Calculated properties

Compound  Space group  System  Theory  Result
NaAl(SO<sub>4</sub>)<sub>2</sub>  #147  -  r2SCAN meta-GGA  E<sub>form</sub> -2.00 eV per atom
magnesium platinum telluride (MgPtTe)  #216  -  r2SCAN meta-GGA  crystal density 8.98 g cm⁻³; E<sub>hull</sub> (compound itself excluded from the hull) 78 meV atom⁻¹; cohesive energy 3.95 eV per atom; electronic density of states at the Fermi level N(E<sub>F</sub>) 0.13 per eV per atom
niobium nitride (Nb<sub>5</sub>N<sub>7</sub>)  #71  wavelength: 633, thickness: 200  PBEsol, for the best-conducting or the mean polarisation  ħω_p of the lowest plasmon (most conductive polarisation or polarisation average) 14.46 eV
BeSi2As2  I-4m2  -  PBEsol, Reuss's bound at 300 K  B<sub>R</sub> (300 K, PBEsol) 83 GPa
sodium vanadium rhenium oxide (NaV<sub>2</sub>ReO<sub>9</sub>)  #85  -  r2SCAN meta-GGA  magnetic moment 0.00 Bohr magnetons per atom
Nb-Mo-Al compound NbMo<sub>2</sub>Al  #131  -  r2SCAN meta-GGA  crystal density 8.17 g cm⁻³; E<sub>hull</sub> (compound itself excluded from the hull) 13 meV atom⁻¹; cohesive energy 5.58 eV per atom; electronic density of states at the Fermi level N(E<sub>F</sub>) 0.53 per eV per atom
AsSeBr  #11  -  r²SCAN with independent particles and HSE06's gap  spread in the absorption edge across light polarizations 0.27 eV
MgZnSe2  I-42d  -  HSE06 hybrid DFT  calculated band gap 3.06 eV
sodium titanium sulfide (Na<sub>4</sub>TiS<sub>4</sub>)  #121  -  r2SCAN meta-GGA  high-frequency dielectric constant ε<sub>∞</sub> (r2SCAN) 3.15
sodium lanthanum germanide (NaLaGe)  #62  -  r2SCAN meta-GGA  magnetic moment 0.00 Bohr magnetons per atom
sodium tin chloride (NaSnCl<sub>3</sub>)  #161  -  r2SCAN meta-GGA  shear elastic modulus 4.1 GPa; modulus of elasticity in tension 10.6 GPa
GaAsO3  P63mc  -  at 0 K, r²SCAN  largest component of the clamped Pockels tensor 3.31 pm/V; clamped (n³r)_max 24.1 pm/V; max. n³r^S/ε (ε parallel to the field) 2.24 pm/V
WNSCl  #5  -  r²SCAN+rVV10  E<sub>form</sub> -0.44 eV per atom
Sc<sub>2</sub>InC MAX phase  -  -  r²SCAN+rVV10  bandwidth of hyperbolic dispersion 0.34 eV; C* (CIE L*C*h) 9; CIELAB lightness 75; a* (+ red, − green) 0.00; CIE 1976 colour parameter b* 9; lowest principal plasma energy 0.66 eV
palladium gallium silicide (Pd<sub>4</sub>GaSi<sub>3</sub>)  #146  -  r²SCAN+rVV10  volume 14.1 Å³ per atom
MoRu2B5  P-6m2  -  DFT-LDA  TD-DFT optical penetration depth δ<sub>p</sub> at λ = 30.4 nm 16.5 nm; TD-DFT optical penetration depth δ<sub>p</sub> at λ = 58.4 nm 5.6 nm; R(30.4 nm) from TDDFT 1.4 %; R(58.4 nm) from TDDFT 39.4 %